| crystal | symmetry | method | B/G | longitudinal speed of sound [km s⁻¹] | transverse wave speed c_T [km s⁻¹] | mean acoustic wave velocity [km s⁻¹] | Debye temperature θ_D [K] | minimum phonon thermal conductivity [W/m-K] |
|---|---|---|---|---|---|---|---|---|
| InSbTe2 | R3m | r2SCAN+rVV10 | 1.80 | 2.72 | 1.54 | 1.71 | 159 | 0.31 |
| cubic perovskite AgMgF3 | Pm-3m | r2SCAN | 2.09 | 5.38 | 2.91 | 3.25 | 423 | 1.2 |